First-principles data

Within r2SCAN meta-GGA, V(Mo)⁰ (site 2 of 2) in Mo2RhPt [Pmm2] (32-atom supercell) is found to have a density of electronic states g(E) within roughly 0.4 eV on either side of the Fermi level of 0.712 states/eV per atom.